DFT results

Compound, Symmetry, Functional, Remark, Bulk modulus [GPa]
K₂MnF₅, "P4/mmm, No. 123", PET-OMat-S (machine-learned potential), not the ground state, 22